We ran HSE06@PBE on neutral Ga_In (site 2 of 2) in AlGaInP3 in P3m1 (36-atom host supercell) and found that its calculated max. energy gap near E_F is 1.743 eV and its calculated HOMO-LUMO gap is 1.743 eV.
When a neutral Si vacancy in Mg2GeSiN4 in Pc (32-atom cell, from the pure elements) is calculated with DFT (PBE) (remark: doubtful), the formation enthalpy is 10.97 eV.